When decohesion between adjacent (111) planes in cubic titanium(IV) carbide in #225 (split across an interplanar gap of 1.25 Å, exposing carbon on one face and titanium on the opposite face) is calculated with DFT-r2SCAN (remark: r2SCAN probably overstates the clean faces' magnetism), the largest atomic magnetic moment (at a rigid opening of 1.05 Å) is 0.29 μB, the largest atomic magnetic moment (at a rigid opening of 1.4 Å) is 0.51 μB, the largest atomic magnetic moment (at a rigid opening of 1.9 Å) is 0.71 μB, the largest atomic magnetic moment (at a rigid opening of 2.6 Å) is 0.86 μB, the largest atomic magnetic moment (at a rigid opening of 3.6 Å) is 0.87 μB and the largest atomic magnetic moment (rigidly separated, far apart) is 0.85 μB.
When a freestanding nanowire (growth direction [100], diameter 0.73 nm) of cubic cobalt metal in #225 (14-atom repeat unit) is calculated with DFT-PBEsol, the largest atomic magnetic moment is 1.94 μB, the lowest atomic magnetic moment (negative if opposed to the largest) is 1.59 μB and the net sum of the atomic magnetic moments (per 14-atom cell) is 24.64 μB.
We ran RPBE on rescaled r²SCAN geometries on a freestanding nanowire (growth direction [111], diameter 1.73 nm) of cubic columbium in #229 (37-atom repeat unit) (remark: functionals differ widely on its moments; its moments gain little, and may vanish with more k-points) and found that its largest atomic magnetic moment is 0.00 μB.
When a freestanding nanowire (growth direction [0001], diameter 1.5 nm) of hexagonal osmium in #194 (54-atom repeat unit) is calculated with DFT-r2SCAN (remark: magnetic here, unlike the bulk, perhaps spuriously; functionals differ widely on its moments), the largest atomic magnetic moment is 0.88 μB, the lowest atomic magnetic moment (negative if opposed to the largest) is -0.63 μB and the net sum of the atomic magnetic moments (per 54-atom cell) is 7.80 μB.